First-principles data

Bi2Ag2CuFr3 (C2/m) by DFT (PBEsol) => volume 38 A^3/atom
Ca6LiNa2N3Se3 (C2/m), +3% biaxial strain in (100), no Poisson relaxation by mBEEF => calculated band gap Eg 1.4 eV
InLuS3 (Cmc21), lattice parameters set to ScInS3 values by rev-vdW-DF2 => E_onset (α = 10 μm⁻¹) 2.866 eV, 589 nm reflectivity 25.74 %, 589 nm refractive index 3.058, imaginary refractive index (589 nm) 0.077, 193 nm refractive index 2.263, imaginary refractive index (193 nm) 1.793
Co5Hf (F-43m) by hybrid DFT (HSE06) => calculated band gap Eg 0.0 eV
Ti3Co3Si2Ge (P-6) by MGGAC => calculated band gap Eg 0.0 eV
H8N2ClF (F-43m), at 7.5 GPa by BEEF-vdW => harmonic mean of the directional hole effective masses 1.735 m₀
LaNi2S4 (I41/a) by DFT (r2SCAN) => net magnetic moment μ 0.1 μB/atom
Cu2TeI6 (R-3) by PET-MAD-S 1.6+D3(BJ) (machine-learned potential) => volume 35 A^3/atom
Sn2RuRhBa (P4/nmm) by SevenNet-l3i5 (machine-learned potential) => bulk modulus B0 83 GPa
Al6GaNAs6 (Cm), under uniaxial strain of -1.2% in the [100] direction by MACE-MPA-0 (machine-learned potential) => volume 21 A^3/atom
GaTi5 (Cmmm) by DFT (PBEsol) => θD from elastic constants 394.9 K
Ti2NbVO8 (Pmmm) by BLYP => volume 11 A^3/atom
Ir2BiAsS2 (P21) by DFT (r2SCAN) => conduction-band effective mass 0.64 m₀
C18H19Br2FeN6O3S2 (Cc) by optPBE-vdW => calculated band gap Eg 0.5 eV
Zn7Pt (Fm-3m), biaxial ε∥ = +1.5%, (110) plane by vdW-DF3-opt2 => mean density of states in a window of roughly ±0.2 eV centred on EF 0.254 states/eV per atom
PbSn3Te4 (Pm-3m), under 1.5 GPa by MS1 => calculated band gap Eg 0.0 eV